Simulation summary

the first intermediate in the aqueous cleavage of the B-O bond of B(OH)2-OSi(OH)3 (a cluster model of borosilicate glass) by OH⁻, 6 further explicit waters, etchant at 1 mol/L, associative path; at this point: adduct / ωB97M-V/SMD//B3LYP-D4 / Wiberg index of the scissile B–O bond to the leaving group: 0.83 / IAO net charge q(B) of the central atom: 0.89 e / partial charge on the leaving oxygen from intrinsic atomic orbital analysis: -0.91 e